Simulation summary

KRuO4F in R3 was studied in r2SCAN+rVV10, where its formation energy from the elements equals -1.31 eV atom⁻¹. Cs4Co3O8 in P-4 was studied in r2SCAN+U, where its cell volume per atom equals 19.8 Å³ per atom. Within r2SCAN, Ce3Ni7Al13Ge6 in R3m (remark: the magnetic order is undecided) is found to have a maximum local magnetic moment of 1.01 μB, a magnetization of 0.03 T, an unsigned degree of spin polarisation at EF of 20 % and an E(lowest non-FM order) − E(FM) of -2 meV per magnetic atom. Li2ZnMnF6 in R-3 was studied in r2SCAN+U, where its voltage averaged over the extraction of all lithium equals 4.27 V. CsBaAlF6 in F-43m was studied in r2SCAN, where its formation energy from the elements equals -3.81 eV atom⁻¹. RuOF2 in C2/c was studied in r2SCAN, where its maximal altermagnetic spin-splitting energy equals 0.21 eV, its mean altermagnetic band splitting equals 0.040 eV and its altermagnetic (AM) stabilisation energy ΔE = min(E_non-AM) − min(EAM) equals 0.6 meV per magnetic atom. Sc2Te3 in Fddd was studied in r2SCAN, where its formation energy from the elements equals -1.44 eV atom⁻¹. Within r2SCAN, Lu2GaNbO6 in P21/c is found to have a crystallographic density Dx of 7.51 g cm⁻³, a formation energy ΔEcp relative to the most competing phases of 267 meV per atom and a cohesive energy Ec of 6.43 eV atom⁻¹. Within PBE, Re3S2I2Br3 in C2/m is found to have a formation energy from the elements of -0.46 eV atom⁻¹. TiNiBe in Pnma was studied in r2SCAN, where its cell volume per atom equals 11.8 Å³ per atom. CsTaS3 in P63mc was studied in r2SCAN+rVV10, where its crystallographic density Dx equals 4.96 g cm⁻³, its formation energy ΔEcp relative to the most competing phases equals 13 meV per atom and its cohesive energy Ec equals 5.03 eV atom⁻¹. Li2RhCdSn in R3m was studied in r2SCAN+rVV10, where its formation energy from the elements equals -0.40 eV atom⁻¹.